Computed values

Sn substituting for Sc in LaScTl2Se4 (P2/m) (1 in 4) was studied in DFT-HSE06, where its calculated widest gap near the Fermi level equals 1.365 eV and its calculated gap between filled and empty levels equals 0.000 eV.

Within DFT-r2SCAN, TaNbPd₆ (P-6m2) is found to have a density of 12.41 g/cm³, a mean distance to the nearest neighbour of 2.736 Å, a lattice constant a of 5.507 Å, a lattice constant c of 4.648 Å, a mean distance from Nb to its 12 nearest neighbours of 2.781 Å and a mean distance from Ta to its 12 nearest neighbours of 2.781 Å.

Within DFT-HSE06, a neutral O vacancy defect (Vac_{O}) (site 2 of 3) in Ba₃Rh₂O₇ (I4/mmm) (24-atom cell, from the pure elements) (remark: doubtful: it includes the strain energy of another functional's geometry) is found to have a defect formation energy of 2.39 eV.

Within DFT-PBEsol, HgIn₂PbCl₄ (C2/m) is found to have a hole mass (harmonic mean over directions) of 0.491 m_e.